{"compound": "Ge₇V₁₀", "space_group": "P3̄1m", "method": "r2SCAN", "bulk modulus [GPa]": 125}
{"compound": "BaSrPt2Ga4", "space_group": "Amm2", "method": "r2SCAN", "bulk modulus [GPa]": 64}
{"compound": "Ga₃In₄MgSr₂", "space_group": "P4̄m2", "method": "r2SCAN", "bulk modulus [GPa]": 46}
{"compound": "C6H4BO2Cl", "space_group": "C2/c", "method": "r²SCAN+rVV10", "bulk modulus [GPa]": 12}
{"compound": "CdCuSm", "space_group": "P6̄2m", "method": "r2SCAN", "bulk modulus [GPa]": 74}
{"compound": "AuCu₆Ga", "space_group": "P6̄m2", "method": "r2SCAN", "bulk modulus [GPa]": 155}
{"compound": "KScIn2Cl6", "space_group": "R-3", "method": "r²SCAN+rVV10", "bulk modulus [GPa]": 16}
{"compound": "La₆Sb₂Zn", "space_group": "P6̄2m", "method": "r²SCAN+rVV10", "bulk modulus [GPa]": 47}